Simulation summary

ULi₃O₄ in I4/mmm
functional: PBE
magnetic moment: 0.00 μB/atom

CdSr₄O₅ in I4/m
functional: r²SCANh
magnetic moment: 0.00 μB/atom